the second intermediate in the aqueous cleavage of the Al-N bond of AlCl2(H2O)-NH2 (a cluster model of AlN) by H3PO4, 3 further explicit waters, etchant at 1 mol/L, a path on which the metal first binds the new group; at this point: with the bond whole and a new group other than water on the metal; B3LYP-D4/C-PCM; interatomic distance r(Al-N) for the bond to the departing group: 2.020 angstrom
Ag at the Σ3 (111)[1-10] symmetric tilt grain boundary in bcc W, substituting for W, 1.44 solute atoms per nm²; r2SCAN; nearest-neighbor Ag-W distance (shortest): 2.90 angstrom; Q_Bader of solute Ag: -0.43 e; expansion normal to the boundary relative to the clean boundary: -0.01 angstrom
HfO2 (Pca21), Mg on Hf's site next to Ti on Hf's site, charge -1, spin 1/2, about C1 symmetry, nucleus: Ti with 7 O at 1.78 to 2.52 Å, part of the defect, 3.53 Å from the atom with the most spin; HSE06 (remark: this charge is never the stable one; the electron may be partly the host's own); Voronoi atomic spin population ρ: -0.001 electrons; d-orbital spin population in the atom's PAW sphere: -0.001 electrons
trigonal V₂N (divanadium nitride) (P3̄1m), migration of the F interstitial, highest saddle point for diffusion in the (001) plane, F coordinated by 6 V and 2 N; r2SCAN; partial charge on fluorine from Bader analysis: -0.86 e; F Bader volume: 8.0 Å3
(Si2O)≡Si• + H near the interface of Hf₀.₅Zr₀.₅O₂/SiO₂ on Si(001), at a depth of 0.5 Å in Si, measured from interface 4 between its lower (001) face and SiO₂; r2SCAN (remark: one site in one model; shallow levels aren't counted; a lower structure may be missing); stable defect charge state q from VBM to CBM of Si: 0.00 e
α-quartz SiO2(0001) with 9.7 geminal silanols per nm², one impact of a neutral 25 eV Ar atom, incident along the normal, aimed at a point 0.1 Å from the highest Si atom, on a line that passes 1.36 Å from O at the top and 1.42 Å from O 0.2 Å below the top, slab at 0 K, depths below the host's highest atom, negative above it; r²SCAN molecular dynamics (remark: the total energy wasn't well conserved; one trajectory, not a mean); slab kinetic energy at 1.2 fs: 0.00 eV; slab kinetic energy at 7.1 fs: 0.00 eV; slab kinetic energy at 13 fs: 0.05 eV; slab kinetic energy at 20.4 fs: 2.00 eV; slab kinetic energy at 27.6 fs: 9.15 eV; slab kinetic energy at 32.1 fs: 12.72 eV
hydrogen loss from adsorbed cyclo[CH₂CHCHCH₂CHCHCHCH] forming cyclo[CCH₂CHCHCHCHCH₂CH]* and H* on Al/Cu-terminated θ-CuAl₂(101); rev-vdW-DF2 (remark: this method missed its lab check); saddle-point energy with respect to the gaseous reactant: 0.01 eV
fluorine incorporated in place of oxygen in a low-density amorphous InGaZnO₄ network (mass density 5.24 g/cm³), O site, d(O–Zn) = 2.02, 2.04 Å and d(O–In) = 2.22, 2.23 Å in the pristine structure; HISS (remark: a learned potential made the glass; not checked against measurements; one site in one model); Fermi level, counted upwards from the conduction band minimum, at which the ion takes two electrons and parts into a neutral O vacancy and a distant ion (charge +1): 0.43 eV
hydroxylated wurtzite ZnO(0001) (5.6 bridging OH/nm²), surface Zn atom (bonded to 3 O, and to O of the adsorbate; 1.4 Å below the adsorbate-free surface's top heavy atom) beside intact adsorbed iPrOH, areal coverage of 0.92 per square nanometer; r²SCAN ΔSCF on r²SCAN+rVV10 geometries (remark: the slab has an unscreened polarization field; the slab's own field lowers the top's lines by roughly 0.2 eV against the substrate's; at best metastable, as a reacted form is lower; a bond of the surface opens); Zn 2p3/2 CLS relative to the substrate component: 0.13 eV; ΔBE_initial(Zn 2p3/2) vs. substrate peak: -0.01 eV
cubic Mo (molybdenum) (Im3̄m), (100) cleavage through a layer of substitutional Sn on Mo sites, 1 Sn per 4 primitive in-plane unit cells (planar density 2.52 × 10¹⁴ cm⁻²), electrically neutral cell, fracture plane between layers initially 1.58 Å apart; r²SCAN+rVV10 on r²SCAN geometries (remark: not checked against measurements; r2SCAN probably overstates the clean faces' magnetism); ideal work of separation to form two relaxed surfaces: 6.30 J m⁻²
PtCp adsorbed on Pt(111); RPBE//rev-vdW-DF2 (remark: the same calculation in rev-vdW-DF2 missed its lab check); E_form (ref. Pt(s), CH₄(g), H₂(g)): 6.15 eV
Ru atom dissolved interstitially in amorphous SiBCN with 8% H content, total charge +1, sample mean over the set of cells; r2SCAN (remark: the glass is a bond-switching model; charge or spin leaves the guest in some cells; an electronic state is unsure); Q_Bader(Ru) at the saddle point of the migration path: 0.13 e; host strain energy at the saddle point of the hop: 0.75 eV